First-principles data

Q: What does r²SCAN on HSE06 geometries give for a magnesium–tin defect pair (MgC–SnC) in cubic diamond (C) (charge +1, spin 1/2, about Cs symmetry, nucleus: C with 4 C at 1.52 to 1.55 Å, 4.76 Å from the atom with the most spin, mean of 2 alike) (remark: in a test radical the isotropic part was over 25% off the all-electron value)?
A: The isotropic ¹³C hyperfine coupling a is 6.83 MHz and the axial ¹³C hyperfine coupling b (A∥ = a + 2b) is 1.91 MHz.

Task: estimate the DFT-HSE06 result for Al on Si's site next to C on Si's site in 3C-SiC (space group F-43m) (3C polytype, charge 0, spin 1/2, about Cs symmetry, nucleus: C with 4 Si at 1.88 to 1.89 Å, 2.98 Å from the atom with the most spin, mean of 2 alike).
Answer: isotropic ¹³C hyperfine coupling a 9.11 MHz, axial ¹³C hyperfine coupling b (A∥ = a + 2b) 5.90 MHz, net spin on the atom (in its Voronoi cell) 0.052 electrons, net s spin on the atom (in its PAW sphere) 0.002 electrons and net p spin on the atom (in its PAW sphere) 0.032 electrons